Simulation summary

At the OFR2 level, B33 PtHf shows an a of 3.376 Å, a b lattice parameter of 10.245 Å and a c of 4.242 Å. Measurements on MgS (F-43m) find a = 5.62 Å (zincblende). According to DFT (LDA), MgS [F-43m] has an a of 5.593 Å.